[r2SCAN+rVV10] amorphous HfAl2O5, reaction Al-O + NH3 → Al-NH2 + H-O of one molecule with one Al-O bond, at one 1.79 Å bond picked as typical, with the attacked Al bonded to 4 O, and the leaving O to 1 Al and 2 Hf at angles of 120° and 128° to the bond, at the transition state (remark: a learned potential made the glass; other bonds change too; the attacked bond doesn't fully break; a higher saddle may lie on the way): distance from the attacked Al to the leaving O = 1.95 Å, distance from the attacked Al to the molecule's N = 2.09 Å, distance from the molecule's N to the transferred H = 1.64 Å, distance from the leaving O to the transferred H = 1.00 Å